Simulation summary

| Formula | Space group | Case | Functional | Remark | Result |
|---|---|---|---|---|---|
| Sr5Sn3 | I4/mcm, tetragonal | geometry optimized at the r²SCAN level | PBEsol + Boltzmann transport with a constant relaxation time | the same calculation in r2SCAN missed its lab check on Hall coefficients for a constant mean free path; the structure isn't fully relaxed; a component's sign depends on the scattering that is assumed | normal Hall coefficient at 295 K (low field along a, negative for n-type conduction) -148 ×10⁻¹⁰ m³/C; low-field ordinary Hall coefficient RH at 295 K for B ∥ c -117 ×10⁻¹⁰ m³/C; direction-averaged ordinary low-field Hall coefficient RH at 295 K (negative for electrons) -137 ×10⁻¹⁰ m³/C |
| OH-terminated amorphous SiO2 (4.1 OH nm⁻²) | - | bis(cyclopentadienyl)dimethylhafnium adsorbed on a full inhibitor layer of trimethoxy(propyl)silane (bound by Si(nPr)(OMe)3 + H* → SiC5H13O2* + CH4O; 2.8 per nm²), surface cell area 1.45 nm² | optB88-vdW//r2SCAN+rVV10 | not checked against measurements; one patch of a glass that a learned potential made; the slab has a lower form | molecular ΔE_ads (negative for binding) -0.83 eV |
| aluminum-doped silicon (Fd-3m) with a substitutional dopant concentration of 3.9×10²⁰ cm⁻³ (0.781 at.%) | - | non-SOC calculation, ordered array of neutral impurities, host at its undoped r2SCAN lattice constants | DFT-r2SCAN | not checked against measurements | v_doped/v_undoped (band velocity at the Fermi surface, supercell folding corrected) 0.95; unfolded spectral weight at the Fermi wave vector kF 88 %; site-projected band weight on Al (Fermi surface) 2.9 %; band weight on replaced host atom (undoped, at FS) 0.8 % |
| monoclinic HfO2 | - | Hf_i, net magnetization 1 μB (q = +1), 0 μB (q = 0), metastable geometry for q = 0 | HISS | the host also self-traps holes; such values missed their lab check | photon energy of vertical emission on hole capture at charge 0, if radiative 4.86 eV; E_abs for hole photoemission to the valence band from q = +1 (vertical) 6.38 eV |
| Cd-for-W substitution in a freestanding 2H-phase WSe2 monolayer | - | - | r2SCAN+rVV10 + spin-orbit coupling | such values missed their lab check | charge-state transition level (+/0) referenced to the VBM -0.14 eV; charge-state transition level (+/0) under the CBM 1.55 eV; ε(+1/0) − E_vac -5.23 eV; charge-state transition level (0/−) referenced to the VBM 0.68 eV; charge-state transition level (0/−) under the CBM 0.73 eV; ε(0/-1) − E_vac -4.41 eV |
| amorphous In-Ga oxide (In:Ga = 1:5) | - | Ga atom (bonded to 5 O; 3.94 Å from the defect) at interstitial H (charge -1; as H on metal; nearest metals Ga at 1.7 Å, Ga at 1.8 Å, Ga at 2.3 Å, Ga at 2.8 Å and In at 3.3 Å) | HSE06 on r2SCAN geometries | such values missed their lab check; a learned potential made the glass; usually not the lowest form at this charge | ⁷¹Ga NMR quadrupolar coupling parameter C_Q 17.3 MHz |
| Te-doped monoclinic HfO2 (P21/c) with 3.12% of cation sites substituted | - | unstressed, disorder represented by a single Hf31TeO64 quasirandom cell | r2SCAN+rVV10 | not checked against measurements | ΔE vs. Pca2_1 -45.0 meV per formula unit |
| amorphous indium gallium zinc oxide with an atomic ratio of In:Ga:Zn = 5:1:3 | - | In atom (bonded to 5 O; to 6 O without the defect; 2.38 Å from the defect) at an O vacancy (charge 0; the missing O was bonded to 3 In; nearest metals In at 2.0 Å, Zn at 2.2 Å, In at 2.4 Å, In at 2.5 Å and In at 2.9 Å) | HSE06 on r2SCAN geometries | such values missed their lab check, which had only other elements; a learned potential made the glass; the structure isn't a minimum in HSE06; it may ionize in a larger cell | ¹¹⁵In C_Q 261 MHz |